First-principles data

| Compound | Space group | Case | Method | Result |
|---|---|---|---|---|
| AuInMg<sub>2</sub>S<sub>4</sub> | #121 | - | HSE06 | unit-cell edge length a 5.767 angstrom; lattice parameter c 11.23 angstrom; calculated density 4.346 g/cm^3; average nearest-neighbor distance ⟨d<sub>NN</sub>⟩ 2.463 angstrom; distance from indium to the closest atom in its first coordination shell 2.467 angstrom; first-shell In bond distance (max.) 2.467 angstrom |
| Ge<sub>4</sub>Lu<sub>3</sub>Sc | #8 | +2% biaxial strain in the (010) plane | r2SCAN | unit-cell edge length a 8.403 angstrom; unit cell dimension b 7.604 angstrom; lattice parameter c 5.684 angstrom; calculated density 8.466 g/cm^3; average nearest-neighbor distance ⟨d<sub>NN</sub>⟩ 2.768 angstrom; distance from germanium to the closest atom in its first coordination shell 2.654 angstrom |
| C<sub>3</sub>H<sub>3</sub>BrN<sub>2</sub>O<sub>3</sub> | #11 | - | HSE06+D3 | unit-cell edge length a 6.836 angstrom; unit cell dimension b 6.383 angstrom; lattice parameter c 7.031 angstrom; calculated density 2.204 g/cm^3; average nearest-neighbor distance ⟨d<sub>NN</sub>⟩ 1.270 angstrom; cell angle beta (conventional cell) 106.7 degrees |
| ordered PbS<sub>0.4</sub>Se<sub>0.2</sub>Te<sub>0.4</sub> | #107 | +0.8% biaxial strain in the (110) plane | r2SCAN | unit-cell edge length a 4.433 angstrom; lattice parameter c 32.23 angstrom; calculated density 7.521 g/cm^3; average nearest-neighbor distance ⟨d<sub>NN</sub>⟩ 2.937 angstrom; distance from selenium to the closest atom in its first coordination shell 2.860 angstrom; first-shell Se bond distance (max.) 3.151 angstrom |